Computed values

Crystal  Symmetry  System  Functional  Remark  Result
Sc2PSb  C2/m  -  rev-vdW-DF2  -  volume per atom 21.7 A^3/atom
Zr2Ti4NbN7  Immm  -  r2SCAN meta-GGA  -  density of states within about 0.4 eV of the Fermi energy 0.410 states/eV per atom
ordered Cd0.6Zn0.4S0.4Te0.6  Cm, No. 8  neutral interstitial hydrogen, 30-atom cell  DFT-LDA  doubtful: the moment doesn't fit the electron count, so bands are partly filled on this k-mesh  net spin magnetic moment per cell 0.778 Bohr magnetons; highest spin magnetic moment among all atomic sites 0.363 Bohr magnetons
Pb2SrTe3  P-3m1, No. 164  (10-10) surface, 11.9 Å film  DFT-LDA  doubtful: it includes the strain energy of another functional's geometry  specific surface energy 0.63 J m⁻²